* ordered Hg0.8Zn0.2Se0.4Te0.6 (space group No. 44): r2SCAN formation energy -0.29 eV per atom
* LiSr2RuO6 (space group I4/m), (100) surface, 10.9 Å film: r2SCAN density of states within about 0.2 eV of the Fermi level 0.332 states/eV per atom, spin polarisation near the Fermi level 99.98 %, largest spin moment on one atom 1.089 μB
* SnMoTi (space group No. 139), (110) face, thickness t = 8.9 Å: SCAN+rVV10 work function 4.57 eV
* GaYSe2 (space group No. 166), neutral V_Y center, 28-atom cell, chemical potentials of the pure elements: HSE06 (remark: doubtful: it includes the strain energy of another functional's geometry) formation energy 6.97 eV